[PBEsol] Hf3Zr3In in P63/m: density of states within about 0.4 eV of the Fermi level = 1.043 states/eV per atom